Simulation summary

crystal	space group	case	method	remark	result
ordered Zr0.5Ti0.5Se1.25Te0.75	No. 1	tellurium-site arsenic (site 2 of 3), 1 in 9	optB88-vdW	doubtful: it includes the strain energy of another functional's geometry	energy of substitution 0.99 eV
YPd4Au3	Pmma	-	HSE06 hybrid DFT	-	density of states N(E) averaged over approximately E_F ± 0.4 eV 0.242 states/eV per atom
Ge2SSe3	Cm	Te substituting for Se (site 3 of 3), 16.7% Te	HSE06+D3(BJ)	-	calculated widest band gap in the vicinity of the Fermi level 1.547 eV; calculated gap between the highest occupied and lowest unoccupied levels 1.547 eV
ordered Ba0.5Sr0.5AlNbO5	No. 5	-	SevenNet-0 (machine-learned potential)	-	Hill shear modulus 48.37 GPa; Hill Young's modulus E_H 126.8 GPa; maximum phonon frequency at Γ (simulation cell) 853.9 cm-1; SrAlNbO5–BaAlNbO5 mixing energy (C2/c endmembers as reference) -0.516 meV atom⁻¹; ν_VRH 0.310; longitudinal sound velocity v_l (polycrystalline) 6.210 km s⁻¹
NaLi5Te2F2	I4/mmm	-	WC	-	Hill shear modulus 30.94 GPa; Hill Young's modulus E_H 74.47 GPa; maximum phonon frequency at Γ (simulation cell) 453.3 cm-1; Na3TeF–Li3TeF mixing energy (Pm-3m endmembers as reference) 23.97 meV atom⁻¹; ν_VRH 0.203; longitudinal sound velocity v_l (polycrystalline) 4.742 km s⁻¹
La4N2O	-	(11-20) film, about 9 Å thick (on the ordered crystal's own axes), with Gd for the outermost La	HSEsol	-	net magnetic moment μ 1.67 μB per atom
MnP-type PdSi	No. 62	palladium-site titanium, 1 in 16	TM	doubtful: it includes the strain energy of another functional's geometry	energy of substitution 0.44 eV
Sc5In3N8	P2/m	Ti substituting for Sc (site 3 of 4), 1 in 10	DFT (PBEsol)	doubtful	total magnetic moment per cell 0.179 μ_B; highest spin moment of any atom 0.094 μ_B